Calculations on CaCd7Te16 (space group R-3, No. 148) with r2SCAN+rVV10 yield a density of 6.33 g cm⁻³, an energy above the convex hull of competing phases of 50 meV per atom and a cohesive energy per atom of 2.54 eV/atom.

Calculations on Cs4Rb2O (space group I4/mmm, No. 139) with DFT-r2SCAN yield a density of 2.34 g cm⁻³, an energy above the convex hull of competing phases of 34 meV per atom, a cohesive energy per atom of 1.49 eV/atom and a total density of states (TDOS) at EF of 0.44 per eV per atom.